{"compound": "SiO2-covered Si(111)", "system": "interstitial H (charge +1; 0.7 Å into the Si from the interface; nearest its centre are H at 0.0 Å, Si at 1.6 Å and Si at 1.6 Å) in a stack", "method": "PBEsol on HSE06 geometries", "remark": "atoms' shifts narrowly missed their lab check; one small model of the interface", "initial-state shift in the 2p binding energy of one silicon atom caused by the defect centered 3.3 Å away [eV]": 0.39, "initial-state shift in the 1s binding energy of one oxygen atom caused by the defect centered 3.5 Å away [eV]": 0.37, "initial-state shift in the 2p binding energy of one silicon atom caused by the defect centered 3.6 Å away [eV]": 0.47, "defect-induced initial-state O 1s binding-energy shift averaged over 2 atoms 3.6 Å from the defect center [eV]": 0.42, "initial-state shift in the 1s binding energy of one oxygen atom caused by the defect centered 3.7 Å away [eV]": 0.42, "initial-state shift in the 1s binding energy of one oxygen atom caused by the defect centered 3.9 Å away [eV]": 0.46}
{"compound": "SiO2 on 4H-SiC(0001) and (000-1)", "system": "interstitial H (charge -1; 4.7 Å into the amorphous SiO2 from the interface at the C face (000-1) of 4H-SiC; nearest its centre are H at 0.0 Å, Si at 1.5 Å and O at 2.3 Å) in a stack", "method": "PBEsol on HSE06 geometries", "remark": "atoms' shifts narrowly missed their lab check; one small model of the interface", "initial-state shift in the 2p binding energy of one silicon atom caused by the defect centered 1.5 Å away [eV]": -1.97, "defect-induced O 1s core-level binding energy shift (initial-state approximation, mean of 2 atoms at 2.3 Å from the defect centre, lower-valued of 2 groups there) [eV]": -1.90, "initial-state contribution to the defect-induced O 1s binding-energy shift ΔEB of an individual atom 2.3 Å from the defect center (algebraically higher of 2 distinct shifts at that distance) [eV]": -1.69, "initial-state shift in the 1s binding energy of one oxygen atom caused by the defect centered 2.8 Å away [eV]": -0.86, "initial-state shift in the 2p binding energy of one silicon atom caused by the defect centered 3.0 Å away [eV]": -1.27, "initial-state shift in the 1s binding energy of one oxygen atom caused by the defect centered 3.0 Å away [eV]": -0.79}
{"compound": "HfO2 on Si(001) with a nitrided SiO2 interfacial layer", "system": "Si dangling bond (backed by two Si and one O) (charge -1; at the Si/SiO2 interface at the channel's lower face; nearest its centre are Si at 0.0 Å, O at 1.7 Å and Si at 2.4 Å) in a stack", "method": "PBEsol on HSE06 geometries", "remark": "atoms' shifts narrowly missed their lab check; one small model of the interface", "initial-state shift in the 2p binding energy of one silicon atom caused by the defect centered 4.1 Å away [eV]": -0.15, "initial-state shift in the 1s binding energy of one oxygen atom caused by the defect centered 4.2 Å away [eV]": -0.13}